Computed values

Formula  System  Functional  Result
low quartz (silica)  nitrogen dopant on an oxygen site next to the hydrogen interstitial, charge +1, spin 1/2, about C1 symmetry, nucleus: O with 2 Si at 1.59 to 1.63 Å, 2.62 Å from the atom with the most spin  HSE06  ¹⁷O A_iso -6.30 MHz; anisotropic ¹⁷O hyperfine coupling constant b (A∥ = a + 2b) -4.26 MHz; eQV_zz/h at the ¹⁷O nucleus -5.13 MHz; quadrupole asymmetry parameter 0.17; N↑ − N↓ in the atom's Voronoi cell 0.021 electrons; s-orbital spin population in the atom's PAW sphere 0.001 electrons
monoclinic hafnium oxide  manganese dopant on a hafnium site, charge +2, spin 5/2, about C1 symmetry, nucleus: O with 3 Hf at 2.14 to 2.20 Å, 2.92 Å from the atom with the most spin  DD-PBE0 on HSE06 geometries  ¹⁷O A_iso -9.27 MHz; anisotropic ¹⁷O hyperfine coupling constant b (A∥ = a + 2b) -23.6 MHz; eQV_zz/h at the ¹⁷O nucleus -12.3 MHz; N↑ − N↓ in the atom's Voronoi cell 0.751 electrons